[r²SCAN] Mn2FeIrP2 (Pmc21, orthorhombic): unscreened plasma frequency = 1.63 eV, rms Fermi velocity ⟨v_F²⟩^(1/2) = 1.45 ×10⁵ m/s, ρ0λ product = 31.4 ×10⁻¹⁶ Ω m², ħω_p,min = 0.57 eV, maximum Drude plasma frequency = 2.11 eV, resistivity × MFP along the best axis = 20.1 ×10⁻¹⁶ Ω m²
[r²SCAN] Y6RhAl2 (P-62m, hexagonal): unscreened plasma frequency = 2.52 eV, rms Fermi velocity ⟨v_F²⟩^(1/2) = 2.62 ×10⁵ m/s, ρ0λ product = 23.8 ×10⁻¹⁶ Ω m², ħω_p,min = 1.53 eV, maximum Drude plasma frequency = 3.78 eV, resistivity × MFP along the best axis = 12.0 ×10⁻¹⁶ Ω m²
[r²SCAN] Sc3Al5 (Pnma, orthorhombic): unscreened plasma frequency = 2.58 eV, rms Fermi velocity ⟨v_F²⟩^(1/2) = 3.09 ×10⁵ m/s, ρ0λ product = 24.3 ×10⁻¹⁶ Ω m², ħω_p,min = 2.45 eV, maximum Drude plasma frequency = 2.77 eV, resistivity × MFP along the best axis = 21.9 ×10⁻¹⁶ Ω m²
[r²SCAN] Pd3Pt3Ga2 (Pmmm, orthorhombic): unscreened plasma frequency = 4.43 eV, rms Fermi velocity ⟨v_F²⟩^(1/2) = 3.51 ×10⁵ m/s, ρ0λ product = 9.65 ×10⁻¹⁶ Ω m², ħω_p,min = 4.31 eV, maximum Drude plasma frequency = 4.50 eV, resistivity × MFP along the best axis = 9.36 ×10⁻¹⁶ Ω m²